At the r2SCAN level, Cu (fcc) sigma-9 (221)[1-10] symmetric tilt boundary containing B (1 solute atom per 0.77 nm²) (remark: this method missed its lab check) shows a segregation energy from an interstitial site in bulk Cu (negative if bound) (most stable site) of -1.36 eV.